compound & symmetry & system & functional & remark & result \\
\hline
the transition state of the gas-phase protolysis SnCl4 + CH3SH → Sn(CH3S)Cl3 + HCl & - & singlet path & ωB97X-D3(BJ) & - & Sn-Cl distance (breaking bond) 2.71 Å; Sn-Cl Mayer bond order (breaking bond) 0.49; H-S distance (breaking bond) 1.60 Å; H-S Mayer bond order (breaking bond) 0.49; Sn-S distance (forming bond) 2.45 Å; Sn-S Mayer bond order (forming bond) 0.79 \\
polar Pca2_1 Hf$_{0.5}$Zr$_{0.5}$O$_{2}$(001) slab between the (110) faces of two molybdenum electrodes shorted together & - & 8 cation planes thick, ordered alloy, bcc Mo strained to fit the film, abrupt single-domain model, polarization counted from cubic fluorite, with 1/2 O removed and 1/2 N added for each outermost cation at its top interface, at the top electrode & PBEsol with a finer k-mesh on r2SCAN+rVV10 geometries & the same calculation in r2SCAN+rVV10 missed its lab check; includes any change in the interface's bonding & change in the electron barrier on polarization switching (pointing away from the electrode minus toward it) -0.02 eV \\
Au & Fm-3m & free-standing 1.19 nm thick (111) film, 5 atomic layers, with 6.8 O atoms/nm² adsorbed in an ordered layer on the top face & RPBE on rescaled r2SCAN geometries & partly reconstructed from the ideal cut & density of states at the Fermi level (per atom of the conductor) 0.368 states/(eV atom) \\
W & Pm-3n & Ta migration by the vacancy mechanism, on W's site, paired with a vacancy of W & optB86b-vdW on r2SCAN geometries & the same calculation in r2SCAN missed its lab check on differences between solutes & activation energy of diffusion with equilibrium vacancies 6.50 eV; activation energy of diffusion at a fixed vacancy concentration 2.89 eV \\
rutile SnO$_{2}$ & - & Hg on the Sn site, charge 0, spin 1, about D2h symmetry, nucleus: Hg with 6 O at 2.13 to 2.17 Å, part of the defect and with the most spin & DD-PBE0 on HSE06 geometries & - & net spin on the atom (in its Voronoi cell) 0.443 electrons \\
dissociation of adsorbed MoCl$_{4}$ into adsorbed MoCl$_{3}$ and Cl on Mo/Si-terminated tetragonal MoSi$_{2}$(110) & - & - & r2SCAN+rVV10//rev-vdW-DF2 & this method puts whole depositions too far uphill & reaction energy (each species adsorbed separately) 0.32 eV \\
amorphous HfO2 between Ti3AlC(001) electrodes & - & O atom (bonded to 1 Ti at 2.04 Å and 2 Hf at 2.04 to 2.08 Å; 2.4 Å from the defect's centre; 2.2 Å into the amorphous HfO2 from the electrode's outer plane) at interstitial H (0.9 Å outside the electrode's outer plane) in a stack & LAK ΔSCF on r2SCAN geometries & atoms' shifts narrowly missed their lab check; one small model of the interface; the stack's own moments are left out; the shift's zero is unsure by a few tenths of an eV & core-level O 1s binding-energy shift (relative to the mean line 3 to 5.5 Å from the metal in the amorphous HfO2 without the defect) -0.34 eV \\
OH-terminated α-Al$_{2}$O$_{3}$(1$\bar{1}$02) with 4.1 terminal OH nm⁻² and 4.1 bridging OH nm⁻² & - & band of the bend of OH bonded to Al (the higher in wavenumber of 2 such; one mode per cell) at the reacting site after the step O-H* + HfCl4 → O-HfCl3* + HCl, simulation cell of 1.2 nm² & rev-vdW-DF2 & not checked against measurements; the product may have lower forms; less sure, as it couples to atoms that were held & infrared intensity (per cell, field normal to the surface) 5.8 km/mol \\